HSE06 predicts that Sc₄As₃Se (Pm3̄m, #221) has a formation energy from the elements of -1.7 eV/atom.
PBEsol gives Au₂AsPO₈ (C2, #5) (+3.6% [010] uniaxial strain, lateral dimensions fixed) (remark: without LO-TO splitting) a highest Γ-point phonon frequency of 1006 1/cm.
PET-OMAD-S (machine-learned potential) gives In8P3As4Sb (Pm) (remark: without LO-TO splitting) a highest Γ-point phonon frequency of 314 1/cm.
LDA predicts that In₂Ga₂PSb₃ (R3m, #160) has a DOS within ~0.2 eV of E_F of 0.035 states/eV per atom.
SevenNet-0 (machine-learned potential) gives Mg₂SiTe₃Se (Cm, #8) (remark: doubtful: it relaxed to a cell whose proportions differ from the given one's by over 8%) a volume per atom of 32 Å³ per atom.
r²SCAN gives ZnZr₆Sn (P6̄m2, #187) a DOS within ~0.2 eV of E_F of 0.782 states/eV per atom.
PBE0-1/3+SOC predicts that CsAuF₆ (cesium hexafluoroaurate) (R3̄m, #166) has a calculated E_g of 6.5 eV.
r²SCAN gives ordered In₀.₂Ga₀.₈P (Imm2, #44) a formation energy from the elements of -0.5 eV/atom.
HSE06 predicts that YNiHgSi₂ (I4̄m2, #119) has an elastic stiffness constant C33 of 214.5 GPa, an elastic stiffness constant C44 of 68.93 GPa, a Poisson's ratio (Voigt–Reuss–Hill average) of 0.290, a longitudinal wave speed c_L in a polycrystal of 4.989 km/s, a transverse elastic wave velocity in the polycrystal of 2.711 km/s and a Debye temperature (elastic) of 348.6 K.
WC predicts that MgVGe (P4/nmm, #129) (external pressure of 4 GPa) has a DOS within ~0.2 eV of E_F of 0.522 states/eV per atom.
PET-OMat-S+D3(BJ) (machine-learned potential) predicts that BClBrI (P21/m) (at 2 GPa) has a volume per atom of 27 Å³ per atom.
HSE06+D3 predicts that Li₂TeIBr₅ (Cm, #8) (+2% [100] uniaxial strain, lateral dimensions fixed) has a frequency of the lowest Γ-point optical mode (negative values denote imaginary frequencies) of 51.41 1/cm.
r²SCAN gives ScGaSe₂Te (Imm2, #44) an energy of mixing ΔE_mix (reference states: Sc₂Se₂Te and Ga₂Se₂Te, both in space group Immm) of 72.74 meV/atom.
PBEsol on HSE06 bands with spin–orbit coupling predicts that ordered Ga₀.₅Al₀.₅As (P3m1, #156) (ε_biax = +0.5% in the (0001) plane) (remark: doubtful) has a μ_h (300 K, perpendicular to the strained plane) of 179.2 cm2/V·s.
PBEsol predicts that CsRbAg₂S₂ (P4mm, #99) has a volume per atom of 26 Å³ per atom.
DD-r2SCANH predicts that ordered Sn₀.₂₅Ge₀.₇₅O (P1, #1) has a calculated E_g of 3.0 eV.